First-principles data

Formula, Symmetry, System, Theory, Result
ordered GaP0.5Sb0.5, P-4m2, "(001) in-plane biaxial strain of +3%, no out-of-plane cell relaxation", PET-OMAD-S (machine-learned potential), ΔE vs. the undeformed cell 17.86 meV/atom; mean biaxial stress (tension positive) 3.651 GPa
HfSi2O6, C222, under +1.8% shear between [100] and [010], DFT-LDA, ΔE vs. the undeformed cell 0.426 meV/atom; τ_shear 0.455 GPa
tetragonal BiOCl, P4/nmm, "uniaxial ε_[001] = +2%, ε_⊥ = 0", r2SCAN+D4, "ΔE vs. the undeformed cell 0.738 meV/atom; σ (uniaxial, tension positive) 0.890 GPa"
otavite (CdCO3), -, "(10-10) in-plane biaxial strain of +1.5%, no out-of-plane cell relaxation", PET-OMAD-S (machine-learned potential), ΔE vs. the undeformed cell 3.312 meV/atom; mean biaxial stress (tension positive) 2.990 GPa
WS2, -, "sheet, +1% uniaxial strain in its plane, at right angles to a shortest lattice vector", DFT (PBE), ΔE vs. the undeformed cell 1.284 meV/atom; uniaxial membrane stress (negative in compression) 1.393 N/m
ordered Ge0.9Si0.1, R3m, "biaxial ε_∥ = +3%, (10-10) plane", Tersoff (force field), ΔE vs. the undeformed cell 20.96 meV/atom; mean biaxial stress (tension positive) 4.759 GPa
Li2TaNbO6, R-3, +4.5% uniaxial strain along [0001], MACE-MPA-0+D3(BJ) (machine-learned potential), "ΔE vs. the undeformed cell 13.36 meV/atom; σ (uniaxial, tension positive) 9.131 GPa"
ordered Sn0.5Ge0.5Se, -, "2D slab, strained +4.5% along both in-plane axes", DFT-LDA, ΔE vs. the undeformed cell 27.41 meV/atom; mean normal membrane stress (tension positive) 4.029 N/m
alpha-quartz SiO2, -, "biaxial ε_∥ = +1.2%, (10-10) plane", DFT (PBE), ΔE vs. the undeformed cell 0.864 meV/atom; mean biaxial stress (tension positive) 1.065 GPa
hexagonal GaN, -, "biaxial ε_∥ = +1.5%, (0001) plane", DFT-LDA, ΔE vs. the undeformed cell 6.815 meV/atom; mean biaxial stress (tension positive) 6.330 GPa
ordered Ge1.5Si1.5N4, P-6, "(11-20) in-plane biaxial strain of +2.4%, no out-of-plane cell relaxation", PET-OMat-S (machine-learned potential), ΔE vs. the undeformed cell 19.19 meV/atom; mean biaxial stress (tension positive) 10.47 GPa
ordered Ta0.5Nb0.5P, Imm2, under +4.5% shear between [010] and [001], DFT (PBE), ΔE vs. the undeformed cell 10.48 meV/atom; τ_shear 4.883 GPa
δ-TiH2, Fm-3m, -0.75% biaxial strain in the (110) plane, PET-OMat-S (machine-learned potential), ΔE vs. the undeformed cell 0.204 meV/atom; mean biaxial stress (tension positive) -0.420 GPa
MoGeSi, I4mm, "biaxial ε_∥ = +3%, (001) plane", DFT (PBEsol), ΔE vs. the undeformed cell 32.20 meV/atom; mean biaxial stress (tension positive) 11.44 GPa
ordered In0.5Ga0.5As0.5Sb0.5, Pmm2, uniaxial [100] strain of -1.2%, DFT (PBE), "ΔE vs. the undeformed cell 0.969 meV/atom; σ (uniaxial, tension positive) -0.842 GPa"
CuPt-ordered InAs0.5Sb0.5, R3m, "biaxial ε_∥ = -1.6%, (11-20) plane", DFT-LDA, ΔE vs. the undeformed cell 4.846 meV/atom; mean biaxial stress (tension positive) -1.593 GPa